compound & system & method & remark & result \\
\hline
ML NbOCl2 (structure type: NbOI2) & biaxially strained by -1%, initialized in a polar state and then relaxed & PBEsol with spin-orbit coupling & not checked against measurements & valence-band maximum (VBM) at S vs. vacuum above the slab -5.924 eV; E_CBM at Y w.r.t. the vacuum above the top surface -5.235 eV \\
6-layer WSe2 multilayer with the stacking sequence AbA CaC AbA CaC AbA BcB & stacking notation starts at the bottom, capitals mark anions & rev-vdW-DF2 & not checked against measurements & valence band maximum with respect to the top-surface vacuum level -5.149 eV; E_C − E_vac,top -4.114 eV \\
ZrSSe (Se-Zr-S from the bottom) on HfSe2 bilayer with the HfSe2 layer on AbC and the ZrSSe layer on BcA sites & site order bottom to top, uppercase = anion, coherently strained layers & rev-vdW-DF2 & not checked against measurements & valence band maximum with respect to the top-surface vacuum level -5.614 eV; E_C − E_vac,top -5.354 eV \\
a bilayer of H-MoSeTe (Se-Mo-Te from the bottom) on H-MoSeTe (Te-Mo-Se from the bottom) in AbA BaB stacking & sites lettered from the bottom, anions in capitals & r2SCAN+rVV10 & not checked against measurements & E_VBM(Γ) − E_vac (top side) -4.399 eV; fraction of the VBM state localized on layer 1 from the bottom 50 %; fraction of the VBM state localized on layer 2 from the bottom 50 %; E_CBM at K w.r.t. the vacuum above the top surface -3.572 eV; layer 1 contribution to the CBM (layers counted from the bottom) 50 %; layer 2 contribution to the CBM (layers counted from the bottom) 50 % \\
monolayer HfSe2 on a polar monolayer of α-In2Se3-type Al2Se3 & 1×1 on 1×1 cells, the polar layer strained to fit, the polar layer's dipole towards HfSe2, which lies on its fourfold side & r2SCAN+rVV10 & not checked against measurements; rough, as the gap is nearly or fully closed & E_v relative to the top-surface vacuum level (maximum at k = 0.24 × ΓM from Γ) -5.006 eV; fraction of the VBM state localized on layer 1 from the bottom 100 %; fraction of the VBM state localized on layer 2 from the bottom 0.00 %; conduction band minimum at M relative to the top vacuum level -4.982 eV; layer 1 contribution to the CBM (layers counted from the bottom) 1 %; layer 2 contribution to the CBM (layers counted from the bottom) 99 % \\
ML PbS (structure type: SnS) & relaxed from a polar initial structure & LDA & not checked against measurements; it has no polar well & valence band maximum with respect to the top-surface vacuum level -4.541 eV; E_C − E_vac,top -3.068 eV \\
bilayer of GaSe-type Ga2SeTe (Se-Ga-Ga-Te from the bottom) on ZrSe2 in AbC AccA stacking & site order bottom to top, uppercase = anion, coherently strained layers & LDA & not checked against measurements; rough, as the gap is nearly or fully closed & valence band maximum with respect to the top-surface vacuum level -4.881 eV; E_C − E_vac,top -4.866 eV \\
van der Waals bilayer of WSSe in AbA BcB registry with the Se sides of its two Se-W-S layers facing each other & biaxial strain ε = -4%, site order: bottom to top, uppercase = anion & HSE06 on r2SCAN+rVV10 geometries & not checked against measurements & valence-band maximum (VBM) at K vs. vacuum above the slab -6.082 eV; fraction of the VBM state localized on layer 1 from the bottom 1 %; fraction of the VBM state localized on layer 2 from the bottom 99 %; CBM energy at 0.53 of the distance from Γ to K, referenced to the top-surface vacuum level -4.135 eV; layer 1 contribution to the CBM (layers counted from the bottom) 54 %; layer 2 contribution to the CBM (layers counted from the bottom) 46 % \\
antiparallel bilayer of MoGe2N4 in AbBcBbA CbBaBbC stacking & stacking notation starts at the bottom, capitals mark anions & rev-vdW-DF2 with spin-orbit coupling & not checked against measurements & E_v relative to the top-surface vacuum level (maximum at k = 0.10 × ΓM from Γ) -5.684 eV; fraction of the VBM state localized on layer 1 from the bottom 50 %; fraction of the VBM state localized on layer 2 from the bottom 50 %; E_CBM at K w.r.t. the vacuum above the top surface -4.752 eV; layer 1 contribution to the CBM (layers counted from the bottom) 50 %; layer 2 contribution to the CBM (layers counted from the bottom) 50 % \\
5-layer stack of InSe in AbbA BccB AbbA CaaC AbbA stacking & stacking notation starts at the bottom, capitals mark anions & rev-vdW-DF2 with spin-orbit coupling & not checked against measurements & VBM relative to the vacuum level above (at 0.12 of the way from Γ to K) -5.559 eV; fraction of the VBM state localized on layer 1 from the bottom 12 %; fraction of the VBM state localized on layer 2 from the bottom 24 %; fraction of the VBM state localized on layer 3 from the bottom 30 %; fraction of the VBM state localized on layer 4 from the bottom 24 %; fraction of the VBM state localized on layer 5 from the bottom 11 % \\
AbA Ca-stacked BP on WSSe, with the WSSe atomic planes S, W, Se from the bottom up & site order bottom to top, uppercase = anion, coherently strained layers & r2SCAN+rVV10 & not checked against measurements & valence-band maximum (VBM) at K vs. vacuum above the slab -5.130 eV; fraction of the VBM state localized on layer 1 from the bottom 84 %; fraction of the VBM state localized on layer 2 from the bottom 16 %; E_CBM at K w.r.t. the vacuum above the top surface -4.219 eV; layer 1 contribution to the CBM (layers counted from the bottom) 4 %; layer 2 contribution to the CBM (layers counted from the bottom) 96 % \\
CuInP2S6-type monolayer of CuScP2Se6 & relaxed from a polar start, dipole up & PBEsol & not checked against measurements; another form is lower than the polar one & valence band maximum with respect to the top-surface vacuum level -5.514 eV; E_C − E_vac,top -4.135 eV \\
bilayer of WSiGeN4 (N-Si-N-W-N-Ge-N from the bottom) on WSi2N4 in AbBcBbA CbBaBbC stacking & site order bottom to top, uppercase = anion, coherently strained layers & HSE06 on r2SCAN+rVV10 geometries & not checked against measurements & E_VBM(Γ) − E_vac (top side) -5.972 eV; fraction of the VBM state localized on layer 1 from the bottom 30 %; fraction of the VBM state localized on layer 2 from the bottom 70 %; E_CBM at K w.r.t. the vacuum above the top surface -3.533 eV; layer 1 contribution to the CBM (layers counted from the bottom) 0.00 %; layer 2 contribution to the CBM (layers counted from the bottom) 100 % \\
bilayer of H-WSeTe (Se-W-Te from the bottom) on H-WSeTe (Te-W-Se from the bottom) in AbA BcB stacking & stacking notation starts at the bottom, capitals mark anions & LDA & not checked against measurements & valence band maximum with respect to the top-surface vacuum level -4.296 eV; E_C − E_vac,top -3.614 eV \\
a bilayer of SnSSe (S-Sn-Se from the bottom) on ZrSe2 in AbC AcB stacking & sites lettered from the bottom, anions in capitals, strained to a common lattice & optB86b-vdW & not checked against measurements; rough, as the gap is nearly or fully closed & valence band maximum with respect to the top-surface vacuum level -5.370 eV; E_C − E_vac,top -5.277 eV \\
CuInP2S6-type monolayer of CuInP2Se6 & at -4% biaxial strain, relaxed from a polar start, dipole pointing down & r2SCAN & not checked against measurements & valence band maximum with respect to the top-surface vacuum level -5.243 eV; E_C − E_vac,top -3.677 eV \\
a bilayer of ZrSSe (S-Zr-Se from the bottom) on PtSe2 in AbC BcA stacking & sites lettered from the bottom, anions in capitals, strained to a common lattice & HSE06 on r2SCAN+rVV10 geometries & not checked against measurements & E_VBM(Γ) − E_vac (top side) -6.221 eV; fraction of the VBM state localized on layer 1 from the bottom 97 %; fraction of the VBM state localized on layer 2 from the bottom 3 %; conduction band minimum at M relative to the top vacuum level -5.048 eV; layer 1 contribution to the CBM (layers counted from the bottom) 1 %; layer 2 contribution to the CBM (layers counted from the bottom) 99 % \\
antiparallel (AP) GaSe-type InTe bilayer, stacked AbbA BaaB from bottom to top & stacking notation starts at the bottom, capitals mark anions & optB86b-vdW & not checked against measurements & valence band maximum with respect to the top-surface vacuum level -5.244 eV; E_C − E_vac,top -4.288 eV \\
a parallel bilayer of H-WTe2 on PtS2 in AbC AbA stacking & sites lettered from the bottom, anions in capitals, strained to a common lattice & LDA & not checked against measurements & valence band maximum with respect to the top-surface vacuum level -4.983 eV; E_C − E_vac,top -4.266 eV \\
bilayer heterojunction with a ZrSe2 top layer and a polar CuBiP2Se6 bottom layer & ZrSe2(√3×√3)/polar layer(1×1), interlayer twist 30°, polar layer strained to commensurability, its Cu-free face at the interface, its dipole away from the interface & rev-vdW-DF2 & not checked against measurements & valence band maximum with respect to the top-surface vacuum level -5.780 eV; E_C − E_vac,top -5.336 eV \\
PtSSe (S-Pt-Se from the bottom) on HfS2 bilayer with the HfS2 layer on AbC and the PtSSe layer on BcA sites & site order bottom to top, uppercase = anion, coherently strained layers & HSE06 on r2SCAN+rVV10 geometries & not checked against measurements & VBM relative to the vacuum level above (at 0.24 of the way from Γ to K) -5.991 eV; fraction of the VBM state localized on layer 1 from the bottom 20 %; fraction of the VBM state localized on layer 2 from the bottom 80 %; conduction band minimum at M relative to the top vacuum level -4.209 eV; layer 1 contribution to the CBM (layers counted from the bottom) 100 %; layer 2 contribution to the CBM (layers counted from the bottom) 0.00 % \\
AbbA/CaaC/BccB/CbbC-stacked 4-layer GaSe & stacking notation starts at the bottom, capitals mark anions & optB86b-vdW & not checked against measurements & valence band maximum with respect to the top-surface vacuum level -5.382 eV; E_C − E_vac,top -4.266 eV \\
an antiparallel bilayer of GaSe-type GaTe in AbbA CbbC stacking & sites lettered from the bottom, anions in capitals & LDA & not checked against measurements & valence band maximum with respect to the top-surface vacuum level -4.971 eV; E_C − E_vac,top -4.126 eV \\
CuInP2S6-type monolayer of AgLaP2S6 & relaxed from polar initial geometry, dipole pointing downward & r2SCAN & not checked against measurements & valence band maximum with respect to the top-surface vacuum level -6.661 eV; E_C − E_vac,top -3.912 eV \\